Calculated properties

Task: estimate the PBEsol result for GeHfSn2O8 (P-4m2, tetragonal) (remark: doubtful: the cell and its end members may not have kept one structure).
Answer: energy of mixing from GeHf3O8 and GeSn3O8 in the P-4m2 structure -12.45 meV/atom